First-principles data

Nb8Ni3Ru [#12], -2% biaxial strain in the (001) plane
functional: PBEsol
electronic DOS in a window of about ±0.4 eV centered on the Fermi energy: 0.981 states/eV per atom
energy relative to the unstrained structure: 10.46 meV per atom
half-trace of the in-plane stress tensor (compression negative): -5.370 GPa

Ba2NiPt2 [#164]
functional: HSE06
electronic DOS in a window of about ±0.4 eV centered on the Fermi energy: 0.600 states/eV per atom
isotropic shear modulus μ (Hill approximation): 12.57 GPa
Young's modulus (Voigt–Reuss–Hill average): 32.68 GPa
second-order elastic constant C11: 98.30 GPa
second-order elastic constant C12: 25.61 GPa
second-order elastic constant C13: 4.67 GPa

Ti2PdAl8 [#123]
functional: HSE06
electronic DOS in a window of about ±0.4 eV centered on the Fermi energy: 0.372 states/eV per atom

FeHfSb2 [#164]
functional: PBEsol+SOC
electronic DOS in a window of about ±0.4 eV centered on the Fermi energy: 0.656 states/eV per atom

Ir2Cu2Pd [#12]
functional: HSE06
electronic DOS in a window of about ±0.4 eV centered on the Fermi energy: 0.537 states/eV per atom
largest normal-mode wavenumber at the simulation cell's Brillouin-zone center: 250.8 cm^-1
mixing energy relative to Ir2Pd3 and Ir2Cu3 in the R-3m structure: -52.92 meV per atom

Ti4Ta4CrMo [P-1]
functional: LDA
electronic DOS in a window of about ±0.4 eV centered on the Fermi energy: 1.305 states/eV per atom

L12 Ni3Sn [#221]
functional: r2SCAN
electronic DOS in a window of about ±0.4 eV centered on the Fermi energy: 0.779 states/eV per atom
isotropic shear modulus μ (Hill approximation): 87.29 GPa
Young's modulus (Voigt–Reuss–Hill average): 226.6 GPa
second-order elastic constant C11: 270.6 GPa
second-order elastic constant C12: 144.6 GPa
second-order elastic constant C44: 108.6 GPa

InGeBi [#8]
functional: SOGGA11
electronic DOS in a window of about ±0.4 eV centered on the Fermi energy: 0.528 states/eV per atom

NiSn2 [#225]
functional: LDA
remark: doubtful: the k-mesh, or the interpolation on it, may be too coarse
electronic DOS in a window of about ±0.4 eV centered on the Fermi energy: 0.432 states/eV per atom

In2SnPb [#22]
functional: HISS
electronic DOS in a window of about ±0.4 eV centered on the Fermi energy: 0.428 states/eV per atom
mixing energy relative to InSn and InPb in the I41/amd structure: 4.854 meV per atom

Ba2LaPt3Sn3 [#155]
functional: r2SCAN
electronic DOS in a window of about ±0.4 eV centered on the Fermi energy: 0.669 states/eV per atom
largest normal-mode wavenumber at the simulation cell's Brillouin-zone center: 176.0 cm^-1

Nb2VS3 [#155]
functional: r2SCAN
electronic DOS in a window of about ±0.4 eV centered on the Fermi energy: 0.675 states/eV per atom
mixing energy relative to NbS and VS in the P-6m2 structure: 19.50 meV per atom

MoCoPt2 [#63]
functional: r²SCAN-L
electronic DOS in a window of about ±0.4 eV centered on the Fermi energy: 1.039 states/eV per atom
spin polarization ratio near the Fermi energy: -9.55 %
largest atomic spin magnetic moment: 1.455 μB

TaNb3S8 [#12]
functional: r2SCAN
electronic DOS in a window of about ±0.4 eV centered on the Fermi energy: 0.504 states/eV per atom

Ca3Cd2Al [P4/mmm]
functional: PBEsol
electronic DOS in a window of about ±0.4 eV centered on the Fermi energy: 0.579 states/eV per atom
largest normal-mode wavenumber at the simulation cell's Brillouin-zone center: 216.4 cm^-1

Ti5NbCN5 [P3m1]
functional: r2SCAN
electronic DOS in a window of about ±0.4 eV centered on the Fermi energy: 0.384 states/eV per atom